Simulation summary

Task: estimate the rev-vdW-DF2//r²SCAN+rVV10 result for the reaction [CH3S]* + Ru(tmm)(CO)3 → [CH3S]Ru(tmm)(CO)2* + CO (Ru(tmm)(CO)3 = tricarbonyl(trimethylenemethane)ruthenium) at a full inhibitor layer of methanethiol (bound by MeSH → CH3S* + ½ H2; 6.1 per nm²) on clean (111) surface of copper (surface cell area 1.48 nm²) (remark: not checked against measurements).
Answer: final-state energy with products adsorbed, relative to reactants at infinite separation 1.02 eV and reaction energy from the separated reactants to the separated products 1.05 eV

Q: What does DFT (r2SCAN) give for an O atom (bonded to 1 In, 1 Ga and 1 Zn; 3.12 Å from the defect) at interstitial H (charge -1; as a hydroxyl; nearest metals Zn at 2.4 Å, Zn at 2.5 Å, Ga at 2.5 Å, Ga at 2.5 Å and In at 2.8 Å) in InGaZnO4 (amorphous) (remark: such values missed their lab check; a learned potential made the glass; metals trap two of the electrons, and in HSE06 such forms are almost never as stable as charge +1)?
A: The oxygen-17 quadrupolar coupling C_Q is 5.31 MHz and the EFG asymmetry parameter η is 0.34.

Task: estimate the rev-vdW-DF2 result for surface decomposition of AlI2* to AlI* + I* on the Al termination of Al3Ti(110).
Answer: dTS(Al-I), breaking bond 3.38 angstrom, TS imaginary mode frequency with a frozen slab (absolute value) 23 1/cm, total net Bader charge of the adsorbed species in the TS geometry -0.84 e and ZPVE correction to the forward barrier height -0.01 eV

Q: What does r²SCAN+rVV10//rev-vdW-DF2 give for CN adsorbed on the Al-terminated θ-CuAl2(001) surface (remark: the same calculation in rev-vdW-DF2 missed its lab check; the surface itself rearranges)?
A: The E_f [CH4(g)/NH3(g)/H2(g) reference] is 2.22 eV.

Task: estimate the B3LYP-D4/C-PCM result for the second transition state in the aqueous cleavage of the Si-O bond of Si(NH2)2(OH)-OSiH3 (a cluster model of silicon oxynitride) by acid hydrolysis with H3O⁺ (3 further explicit waters, etchant at 1 mol/L, associative path; at this point: H transfer).
Answer: length of the Si–O bond to the leaving group 1.653 angstrom and absolute value of the imaginary frequency 554 1/cm

Q: What does DFT (r2SCAN) give for Cl trapped at a vacancy of Os in OsAl in Pm-3m (Cl next to 8 Al and 5 Os) (remark: rough, from a coarse k-mesh)?
A: The V_rel is 7.5 Å3.

Task: estimate the r²SCAN+rVV10 result for one Co atom on a substrate-free 1T-PtS2 single layer with an isolated S vacancy in the upper atomic plane of S (adatom binding site reached from the lower side) (remark: this method missed its lab check).
Answer: atom height above the monolayer mid-plane -2.21 angstrom

Q: What does B2GP-PLYP-D3(BJ)//ωB97X-D3(BJ) give for the polar dissociation of an isolated SnBr4 molecule to SnBr3⁺ and Br⁻ by electron impact (remark: not checked against measurements)?
A: The thermochemical reaction threshold ΔE(0 K) is 7.92 eV.